Calculated properties

compound  case  theory  remark  result
gas-phase ligand exchange Ta((CH3)3CN)(N(CH3)2)3 + SiH2Cl2 → TaH((CH3)3CN)(N(CH3)2)2 + SiHCl2N(CH3)2  -  ωB97M-V//ωB97X-D3(BJ)  -  Eckart tunneling factor at the highest transition state (100 °C) 1; Eckart tunneling factor at the highest transition state (200 °C) 1; Eckart tunneling factor at the highest transition state (300 °C) 1; Eckart tunneling factor at the highest transition state (400 °C) 1
[Ce(C4H5O6)(H2O)6]2+ = [Ce(C4H4O6)(H2O)6]+ + H+ (aqueous)  ligand, in any protonation state: L-tartrate  ωB97M-V/SMD//B3LYP-D4 with 12 explicit outer waters  this method missed its lab check; the method's mean absolute error on like measurements is 1.6 log units  pKa at 25 °C 5.2; standard Gibbs energy of reaction at 25 °C 29.9 kJ/mol